Relaxed structures from a DFT study of Er on In's site in InAl7N8 (Cm)

They can include metastable forms and reference structures, such as a clean host or a free molecule. Learned potentials proposed many of the starting structures, and made any amorphous part.

A periodic cell (Al28ErIn3N32, charge +2), relaxed in HSE06 with forces of up to 0.16 eV/Å left:
64
Lattice="-5.0701 6.3149 5.4776 5.0701 6.3149 -5.4776 -5.1002 6.3149 -5.4806" pbc="T T T"
Al -0.039 11.042 -8.17
N -0.745 9.479 -7.418
Al -2.626 9.49 -7.283
Al -2.52 12.634 -7.294
N -0.604 12.634 -7.281
Al -2.626 15.779 -7.283
N -2.802 6.32 -5.471
N 2.314 6.319 -5.467
In 0.014 9.456 -5.494
N 2.111 9.471 -5.452
In -5.096 12.634 -5.477
N -2.994 12.634 -5.469
Al -0.77 6.319 -5.429
Al -5.126 9.51 -5.431
N -3.187 9.497 -5.444
Al -0.035 12.634 -5.443
Al -5.126 15.759 -5.431
N -3.187 15.772 -5.444
N -5.691 7.997 -4.469
Al -2.591 7.994 -4.452
Al 2.601 7.957 -4.47
N -5.769 10.957 -4.457
Al -2.568 11.067 -4.527
N -0.682 11.157 -4.476
Al -2.568 14.201 -4.527
N -5.769 14.311 -4.457
N -5.691 17.272 -4.469
N -0.708 7.841 -4.424
Al 0.003 10.966 -2.782
N -3.201 4.713 -2.674
Al -0.013 4.774 -2.705
N 1.902 4.759 -2.711
Al -5.109 7.912 -2.692
N -3.201 7.926 -2.674
Al -0.013 7.865 -2.705
N 1.902 7.88 -2.711
Al -5.122 11.024 -2.72
N -3.213 11.025 -2.717
Al -5.122 14.245 -2.721
N -3.213 14.244 -2.717
N -0.769 12.634 -2.18
N -0.724 6.319 -1.945
N -5.815 9.475 -1.941
Al -7.603 12.634 -1.934
Al -2.681 12.634 -1.917
Al -2.506 3.155 -1.805
N -0.584 3.165 -1.799
Al -2.613 6.319 -1.809
Al -2.506 9.484 -1.806
N -0.584 9.474 -1.799
N -5.687 12.634 -1.827
N -3.164 6.32 0.039
In -5.056 9.498 -0.017
N -2.959 9.483 0.025
Al -2.538 4.746 0.947
Al -2.538 7.893 0.947
N -5.752 7.797 1.002
Al -7.662 10.961 1.025
Al -2.469 10.997 1.007
N -5.779 11.113 1.054
Al -5.067 7.988 2.696
N -3.187 4.742 2.769
N -3.187 7.897 2.77
Er -5.01 6.319 5.351

A periodic cell (Al28ErIn3N32, charge +2), relaxed in DD-RSH-CAM with forces of up to 0.21 eV/Å left:
64
Lattice="-5.0701 6.3149 5.4776 5.0701 6.3149 -5.4776 -5.1002 6.3149 -5.4806" pbc="T T T"
Al -0.038 11.036 -8.166
N -0.749 9.474 -7.422
Al -2.627 9.486 -7.288
Al -2.516 12.634 -7.293
N -0.601 12.634 -7.283
Al -2.627 15.783 -7.289
N -2.809 6.319 -5.472
N 2.336 6.32 -5.467
In 0.008 9.453 -5.493
N 2.107 9.468 -5.452
In -5.095 12.634 -5.477
N -2.988 12.635 -5.467
Al -0.803 6.32 -5.436
Al -5.125 9.512 -5.427
N -3.187 9.494 -5.448
Al -0.039 12.634 -5.44
Al -5.125 15.756 -5.427
N -3.187 15.775 -5.448
N -5.689 8.003 -4.462
Al 2.606 7.964 -4.465
N -5.771 10.958 -4.46
Al -2.562 11.065 -4.533
N -0.678 11.158 -4.472
Al -2.562 14.204 -4.532
N -5.771 14.31 -4.46
N -5.689 17.265 -4.462
N -0.716 7.837 -4.428
Al -2.594 7.995 -4.45
Al 0.001 10.967 -2.782
N -3.201 4.714 -2.671
Al -0.016 4.775 -2.714
N 1.9 4.759 -2.709
Al -5.108 7.917 -2.688
N -3.201 7.926 -2.671
Al -0.016 7.864 -2.713
N 1.9 7.88 -2.709
Al -5.12 11.02 -2.729
N -3.209 11.028 -2.72
Al -5.12 14.248 -2.729
N -3.209 14.241 -2.72
N -0.768 12.634 -2.154
N -0.72 6.319 -1.95
N -5.819 9.48 -1.945
Al -7.591 12.635 -1.935
Al -2.687 12.634 -1.92
Al -2.508 3.155 -1.802
N -0.585 3.163 -1.8
Al -2.608 6.32 -1.806
Al -2.508 9.484 -1.801
N -0.585 9.477 -1.8
N -5.683 12.634 -1.836
N -3.164 6.319 0.043
In -5.062 9.5 -0.015
N -2.963 9.486 0.026
Al -2.536 4.742 0.942
Al -2.536 7.897 0.942
N -5.748 7.796 1.006
Al -7.663 10.959 1.028
Al -2.464 10.99 1.013
N -5.786 11.117 1.049
Al -5.069 7.987 2.696
N -3.191 4.751 2.768
N -3.191 7.889 2.767
Er -5.001 6.32 5.378
